When BeAl2Te3Se (space group P1) (+3% axial strain in the [100] direction) is calculated with r2SCAN, the longest distance from Te to its first shell of neighbours is 2.651 Å and the mean transverse strain is -0.887 %. When orthorhombic silicon diselenide (space group Ibam) (P = 1 GPa) is calculated with rev-vdW-DF2, the lowest optical phonon at the zone centre (negative if imaginary) is 64.82 cm⁻¹, the mean lattice thermal conductivity at 300 K is 5.144 W/(m K) and the mean lattice thermal conductivity at 300 K with a single isotope of each element is 5.386 W/(m K).